Simulation summary

Calculations on Ag2SnSbSe4 (space group R-3m) with r²SCAN yield a formation energy from the elements of -0.27 eV per atom.
With r²SCAN, we obtain for Sr2ScRuO6 (space group C2/m) a formation energy from the elements of -2.77 eV per atom.
With r2SCAN+rVV10, we obtain for ordered Cs0.5Rb0.5CuCl3 (space group P2/c) a formation energy from the elements of -1.45 eV per atom.
With r2SCAN+D4, we obtain for (C2H6O)(Cl2) (space group C2/c) a formation energy from the elements of -0.30 eV per atom.
Calculations on Y2Co7B3 (space group P6/mmm) with r²SCAN yield a formation energy from the elements of -0.31 eV per atom.
Calculations on GaAlAs2 (space group P-4m2) with r²SCAN yield a formation energy from the elements of -0.54 eV per atom.
With r²SCAN, we obtain for Fe3Pt (space group P4/mmm) a formation energy from the elements of -0.18 eV per atom.
Calculations on Tl2HgI4 (space group P2_1/c) with r2SCAN+rVV10 yield a formation energy from the elements of -0.53 eV per atom.